First-principles data

Within hybrid DFT (HSE06), PdMnO2 (space group R-3m) (remark: without LO-TO splitting) is found to have a top optical phonon of 589 cm⁻¹.
Cs4TlBr5 (cesium thallium bromide) (space group I4, No. 79) was studied in hybrid DFT (HSE06), where its energy of formation equals -1.77 eV per atom.